We ran r²SCAN on Au impurity in the Σ5 (001) twist GB of fcc Cu (substituting on the most compressed Cu site, one solute atom per 0.64 nm²) (remark: this method missed its lab check) and found that its segregation energy from a substitutional site in bulk Cu (negative if bound) is 0.02 eV.